Computed values

| formula | space group | system | method | remark | result |
|---|---|---|---|---|---|
| alpha-Al2O3 | R-3c | Hf on Al's site next to interstitial H, charge -2, atom: Hf with 1 H at 1.83 Å, 6 O at 2.05 to 2.26 Å and 1 Al at 2.56 Å, part of the defect | PBEsol ΔSCF on r²SCAN geometries | such values missed their lab check, which had only other elements; the frozen core may make Hf's shifts 10 to 20% too large | Hf 4f core-level binding energy shift relative to substitutional Hf on the Al site in charge state +1 -3.93 eV |
| m-hafnium oxide | - | S–Sr complex (SO–SrHf), charge -2, on the O site with 3 Hf at 2.04 to 2.14 Å, atom: Hf with 6 O at 2.03 to 2.23 Å and 1 S at 2.42 Å, 2.4 Å from the defect | HSE06 ΔSCF on r²SCAN geometries | such values missed their lab check, which had only other elements; the frozen core may make Hf's shifts 10 to 20% too large | Hf 4f core-level shift (CLS) referenced to the ideal bulk crystal -0.69 eV |
| amorphous HfO<sub>2</sub>/monolayer WSe<sub>2</sub> stack | - | Hf atom (bonded to 6 O at 2.01 to 2.18 Å; 2.2 Å from the defect's centre; 6.0 Å into the amorphous HfO2 from the interface) at an O vacancy (charge +2; 6.4 Å into the amorphous HfO2 from the interface) in a stack | PBEsol ΔSCF on HSE06+D3(BJ) geometries | atoms' shifts narrowly missed their lab check; one small model of the interface; includes a wider rearrangement of the stack; an unsure alignment; atoms move off their sites; the defect has rebonded away from its first site; the frozen core made Hf's shifts 21% too large in test molecules | ΔBE (Hf 4f, same atom, with defect minus without) 0.37 eV; initial-state component of the Hf 4f CLS vs. the same atom in the defect-free cell 0.41 eV; final-state relaxation contribution to the Hf 4f BE shift vs. the same atom with no defect -0.04 eV |